With PET-OMat-S (machine-learned potential), we obtain for tetragonal Ta$_{3}$HfV$_{2}$C$_{6}$ in P4mm a lowest ω$_{opt}$(Γ) (< 0 if imaginary) of 78.75 cm-1.
Calculations on tetragonal YTiGe in P4/nmm (lattice fixed to that of YZrGe) with HSE06 yield a lowest ω$_{opt}$(Γ) (< 0 if imaginary) of 103.0 cm-1.